According to PBEsol on r2SCAN geometries, the mean line of the regular Ru atoms inside the electrode in a stack of Ru(0001)/a-Al₂O₃/Ru(0001) (remark: one small model of the interface; the stack has a lower, rebuilt form) has a std. dev. over atoms of the initial-state Ru 3d BE shift of 0.01 eV.